Simulation summary

rev-vdW-DF2 gives Ti5P3 (space group Pnma) (remark: not checked against measurements) a ΔG_f(200 °C) in the harmonic approximation, relative to solid Ti and black P of -1.146 eV atom⁻¹, a ΔG_f(300 °C) in the harmonic approximation, relative to solid Ti and black P of -1.141 eV atom⁻¹ and a ΔG_f(400 °C) in the harmonic approximation, relative to solid Ti and black P of -1.136 eV atom⁻¹.
RPBE//rev-vdW-DF2 predicts that NiBr₂ (space group R-3m, #166) (remark: not checked against measurements; open d shells are described poorly without a U) has a Gibbs formation energy at 200 °C under 1 bar Br₂, from solid Ni, harmonic phonons of -0.108 eV atom⁻¹, a Gibbs formation energy at 300 °C under 1 bar Br₂, from solid Ni, harmonic phonons of -0.056 eV atom⁻¹ and a Gibbs formation energy at 400 °C under 1 bar Br₂, from solid Ni, harmonic phonons of -0.005 eV atom⁻¹.
RPBE//rev-vdW-DF2 gives C15 ScAl2 (space group Fd-3m) (remark: not checked against measurements) a Δ_fG at T = 200 °C within the harmonic approximation of -0.455 eV atom⁻¹, a Δ_fG at T = 300 °C within the harmonic approximation of -0.450 eV atom⁻¹ and a Δ_fG at T = 400 °C within the harmonic approximation of -0.445 eV atom⁻¹.
r²SCAN+rVV10//rev-vdW-DF2 predicts that PtI₃ (space group C2/c, #15) (remark: not checked against measurements) has a Gibbs formation energy at 200 °C under 1 bar I2, from solid Pt, harmonic phonons of -0.179 eV atom⁻¹, a Gibbs formation energy at 300 °C under 1 bar I2, from solid Pt, harmonic phonons of -0.120 eV atom⁻¹ and a Gibbs formation energy at 400 °C under 1 bar I2, from solid Pt, harmonic phonons of -0.062 eV atom⁻¹.
RPBE//rev-vdW-DF2 gives B₆O (space group R-3m, #166) (remark: not checked against measurements) a harmonic Gibbs free energy of formation at 200 °C from α-boron and O₂ gas at 1 bar of -0.572 eV atom⁻¹, a harmonic Gibbs free energy of formation at 300 °C from α-boron and O₂ gas at 1 bar of -0.557 eV atom⁻¹ and a harmonic Gibbs free energy of formation at 400 °C from α-boron and O₂ gas at 1 bar of -0.542 eV atom⁻¹.
optB88-vdW//rev-vdW-DF2 gives NbP (space group I4₁md, #109) (remark: not checked against measurements) a ΔG_f(200 °C) in the harmonic approximation, relative to solid Nb and black P of -0.962 eV atom⁻¹, a ΔG_f(300 °C) in the harmonic approximation, relative to solid Nb and black P of -0.953 eV atom⁻¹ and a ΔG_f(400 °C) in the harmonic approximation, relative to solid Nb and black P of -0.944 eV atom⁻¹.
RPBE//rev-vdW-DF2 gives B20 PtAl (space group P213) (remark: not checked against measurements) a Δ_fG at T = 200 °C within the harmonic approximation of -1.007 eV atom⁻¹, a Δ_fG at T = 300 °C within the harmonic approximation of -1.004 eV atom⁻¹ and a Δ_fG at T = 400 °C within the harmonic approximation of -1.000 eV atom⁻¹.
rev-vdW-DF2 gives W₂B (space group I4/mcm, #140) (remark: not checked against measurements) a Δ_fG at T = 200 °C within the harmonic approximation of -0.280 eV atom⁻¹, a Δ_fG at T = 300 °C within the harmonic approximation of -0.283 eV atom⁻¹ and a Δ_fG at T = 400 °C within the harmonic approximation of -0.286 eV atom⁻¹.
RPBE//rev-vdW-DF2 predicts that Nb₂P (space group Pmma, #51) (remark: not checked against measurements) has a ΔG_f(200 °C) in the harmonic approximation, relative to solid Nb and black P of -0.811 eV atom⁻¹, a ΔG_f(300 °C) in the harmonic approximation, relative to solid Nb and black P of -0.804 eV atom⁻¹ and a ΔG_f(400 °C) in the harmonic approximation, relative to solid Nb and black P of -0.797 eV atom⁻¹.
rev-vdW-DF2 predicts that VCl2 (space group C2/m) (remark: not checked against measurements; open d shells are described poorly without a U) has a Gibbs formation energy at 200 °C under 1 bar Cl₂, from solid V, harmonic phonons of -1.054 eV atom⁻¹, a Gibbs formation energy at 300 °C under 1 bar Cl₂, from solid V, harmonic phonons of -1.000 eV atom⁻¹ and a Gibbs formation energy at 400 °C under 1 bar Cl₂, from solid V, harmonic phonons of -0.946 eV atom⁻¹.
RPBE//rev-vdW-DF2 predicts that ScCl (space group R-3m, #166) (remark: not checked against measurements; open d shells are described poorly without a U) has a Gibbs formation energy at 200 °C under 1 bar Cl₂, from solid Sc, harmonic phonons of -1.165 eV atom⁻¹, a Gibbs formation energy at 300 °C under 1 bar Cl₂, from solid Sc, harmonic phonons of -1.126 eV atom⁻¹ and a Gibbs formation energy at 400 °C under 1 bar Cl₂, from solid Sc, harmonic phonons of -1.088 eV atom⁻¹.
RPBE//rev-vdW-DF2 gives Nb₄C₃ (space group Pm-3m, #221) (remark: not checked against measurements; has imaginary modes) a Δ_fG at T = 200 °C within the harmonic approximation of -0.439 eV atom⁻¹, a Δ_fG at T = 300 °C within the harmonic approximation of -0.439 eV atom⁻¹ and a Δ_fG at T = 400 °C within the harmonic approximation of -0.440 eV atom⁻¹.
optB88-vdW//rev-vdW-DF2 gives WOF₃ (space group P2₁2₁2₁, #19) (remark: not checked against measurements; open d shells are described poorly without a U) a harmonic ΔG_f(200 °C) with respect to W(s), O₂(g, 1 bar) and F₂(g, 1 bar) of -2.290 eV atom⁻¹, a harmonic ΔG_f(300 °C) with respect to W(s), O₂(g, 1 bar) and F₂(g, 1 bar) of -2.225 eV atom⁻¹ and a harmonic ΔG_f(400 °C) with respect to W(s), O₂(g, 1 bar) and F₂(g, 1 bar) of -2.161 eV atom⁻¹.
rev-vdW-DF2 predicts that Zn₂Sc (space group P6₃/mmc, #194) (remark: not checked against measurements) has a Δ_fG at T = 200 °C within the harmonic approximation of -0.340 eV atom⁻¹, a Δ_fG at T = 300 °C within the harmonic approximation of -0.336 eV atom⁻¹ and a Δ_fG at T = 400 °C within the harmonic approximation of -0.333 eV atom⁻¹.
optB88-vdW//rev-vdW-DF2 predicts that IrB (space group Cmcm, #63) (remark: not checked against measurements) has a Δ_fG at T = 200 °C within the harmonic approximation of -0.219 eV atom⁻¹, a Δ_fG at T = 300 °C within the harmonic approximation of -0.222 eV atom⁻¹ and a Δ_fG at T = 400 °C within the harmonic approximation of -0.224 eV atom⁻¹.
rev-vdW-DF2 gives ZrSi2-type HfSi₂ (remark: not checked against measurements) a Δ_fG at T = 200 °C within the harmonic approximation of -0.546 eV atom⁻¹, a Δ_fG at T = 300 °C within the harmonic approximation of -0.544 eV atom⁻¹ and a Δ_fG at T = 400 °C within the harmonic approximation of -0.542 eV atom⁻¹.
r²SCAN+rVV10//rev-vdW-DF2 gives rutile-type VF₂ (remark: not checked against measurements; has imaginary modes; open d shells are described poorly without a U) a Gibbs formation energy at 200 °C under 1 bar F₂, from solid V, harmonic phonons of -2.798 eV atom⁻¹, a Gibbs formation energy at 300 °C under 1 bar F₂, from solid V, harmonic phonons of -2.744 eV atom⁻¹ and a Gibbs formation energy at 400 °C under 1 bar F₂, from solid V, harmonic phonons of -2.690 eV atom⁻¹.
RPBE//rev-vdW-DF2 gives CrB-type VB (space group Cmcm) (remark: not checked against measurements) a Δ_fG at T = 200 °C within the harmonic approximation of -0.815 eV atom⁻¹, a Δ_fG at T = 300 °C within the harmonic approximation of -0.808 eV atom⁻¹ and a Δ_fG at T = 400 °C within the harmonic approximation of -0.801 eV atom⁻¹.
r²SCAN+rVV10//rev-vdW-DF2 gives Ta₂P (space group Pnnm, #58) (remark: not checked against measurements) a ΔG_f(200 °C) in the harmonic approximation, relative to solid Ta and black P of -0.804 eV atom⁻¹, a ΔG_f(300 °C) in the harmonic approximation, relative to solid Ta and black P of -0.798 eV atom⁻¹ and a ΔG_f(400 °C) in the harmonic approximation, relative to solid Ta and black P of -0.792 eV atom⁻¹.
optB88-vdW//rev-vdW-DF2 predicts that CrB-type NiB (remark: not checked against measurements) has a Δ_fG at T = 200 °C within the harmonic approximation of -0.211 eV atom⁻¹, a Δ_fG at T = 300 °C within the harmonic approximation of -0.213 eV atom⁻¹ and a Δ_fG at T = 400 °C within the harmonic approximation of -0.215 eV atom⁻¹.
optB88-vdW//rev-vdW-DF2 gives gamma-Zn₁₁Co₂ (remark: not checked against measurements) a Δ_fG at T = 200 °C within the harmonic approximation of -0.060 eV atom⁻¹, a Δ_fG at T = 300 °C within the harmonic approximation of -0.056 eV atom⁻¹ and a Δ_fG at T = 400 °C within the harmonic approximation of -0.052 eV atom⁻¹.
optB88-vdW//rev-vdW-DF2 gives CsCl-type ZnRh (remark: not checked against measurements) a Δ_fG at T = 200 °C within the harmonic approximation of -0.360 eV atom⁻¹, a Δ_fG at T = 300 °C within the harmonic approximation of -0.356 eV atom⁻¹ and a Δ_fG at T = 400 °C within the harmonic approximation of -0.352 eV atom⁻¹.
rev-vdW-DF2 gives AlTi₃ (space group P6₃/mmc, #194) (remark: not checked against measurements) a Δ_fG at T = 200 °C within the harmonic approximation of -0.262 eV atom⁻¹, a Δ_fG at T = 300 °C within the harmonic approximation of -0.257 eV atom⁻¹ and a Δ_fG at T = 400 °C within the harmonic approximation of -0.253 eV atom⁻¹.
r²SCAN+rVV10//rev-vdW-DF2 gives V₆O₁₃ (space group C2/m, #12) (remark: not checked against measurements; its phonons are doubtful; open d shells are described poorly without a U) a Gibbs formation energy at 200 °C under 1 bar O₂, from solid V, harmonic phonons of -2.319 eV atom⁻¹, a Gibbs formation energy at 300 °C under 1 bar O₂, from solid V, harmonic phonons of -2.256 eV atom⁻¹ and a Gibbs formation energy at 400 °C under 1 bar O₂, from solid V, harmonic phonons of -2.194 eV atom⁻¹.